DFT results

Q: What does r2SCAN give for Rh incorporated on the La sublattice in rhombohedral LAO?
A: The Q_Bader(Rh), q = +2 is 1.64 e, the Q_Bader(Rh), q = 0 is 1.25 e, the Q_Bader(Rh), q = -1 is 0.95 e, the Q_Bader(Rh), q = -2 is 0.66 e and the Q_Bader(Rh), q = -3 is 0.20 e.

Task: estimate the r²SCAN+rVV10 result for Rh on Mo's site in 3R-MoS2 [R3m].
Answer: Q_Bader(Rh), q = -2 0.37 e

Q: What does r2SCAN give for Rh incorporated on the In sublattice in InAl3As4 [P-43m] (ordered alloy)?
A: The Q_Bader(Rh), q = +2 is -0.02 e, the Q_Bader(Rh), q = +1 is -0.01 e, the Q_Bader(Rh), q = -1 is 0.03 e and the Q_Bader(Rh), q = -2 is -0.11 e.